Computed values

Q: What does r2SCAN give for monoclinic B1 Ca1 Na1 O3 (Pc, #7)?
A: The bulk modulus B$_{0}$ is 73 GPa.

Q: What does r2SCAN give for tetragonal O4 Pb2 Ti1 (P4$_{2}$/mbc, #135)?
A: The total magnetic moment per atom is 0.00 μB per atom.

Task: estimate the r2SCANh result for triclinic Cu2 Se3 Si1 Te1 Zn1 (P1, #1) (remark: without LO-TO splitting).
Answer: ω$_{max}$(Γ) 392 1/cm

Q: What does r2SCAN give for tetragonal Al2 Cu4 Pa1 (I4/mmm, #139)?
A: The total magnetic moment per atom is 0.00 μB per atom.